Calculated properties

| Crystal | Space group | System | Method | Computed minimum vertical band gap [eV] |
|---|---|---|---|---|
| SrH$_{2}$ | - | slab cut parallel to the (111) plane, about 10 Å thick, with Br for the outermost H | DFT-HSE06 | 4.434 |
| Li4CdP2 | R-3m | (11-20) surface, 4.4 Å film | DFT-r2SCAN | 1.603 |